Computed values

optB86b-vdW on r²SCAN geometries gives In solute in TiSi2 in Fddd, No. 70 (element-rich limits at μi = μi(pure element) or where a vacancy formation energy reaches zero, other compounds neglected) (remark: the same calculation in r2SCAN missed its lab check) an equilibrium Ea for Si-vacancy-assisted diffusion from the ground-state site, Ti-rich of 2.13 eV and an equilibrium Ea for Si-vacancy-assisted diffusion from the ground-state site, Si-rich of 2.96 eV.